DFT results

At the r²SCAN+rVV10 level, InGeAsO6 (P42nm) shows a shear modulus of 99 GPa and a Young's modulus of elasticity of 259 GPa.
According to PBEsol, spinel Sn3N4 has a shear modulus of 99 GPa and a Young's modulus of elasticity of 249 GPa. Measurements on it find a shear modulus of 64 GPa (γ, spinel, nanoindentation).
At the HSE06 level, NaHg11Zn5RuO18 (P1) shows a theoretical energy band gap of 1.61 eV.
According to r2SCAN, the (0 1 0) face of monoclinic Ag2MgSiSe3S (Cm, #8) has a surface energy of 0.45 J m-2.